First-principles data

* Ag in fcc Ir at the Σ = 11 symmetric tilt boundary, GB plane (113), rotation axis [1-10], solute coverage of one atom per 0.86 nm²: r2SCAN (remark: not checked against measurements) solute segregation energy at the as-cleaved fracture surface, no redistribution to more stable sites, relative to a substitutional site in bulk Ir (negative means attraction to the surface) -1.79 eV
* thorium segregated at the Ir(111)∥TiN(001) coincidence interface, solute coverage 1 atom per 1.02 nm², 16:11 coincidence cell, 4.3° rotation, TiN strained 3.6% and 0.3%: r2SCAN (remark: not checked against measurements; an idealized interface, with no sites tried inside the TiN) solute segregation energy to the free Ir fracture surface relative to a substitutional site in bulk Ir (negative if bound) -4.52 eV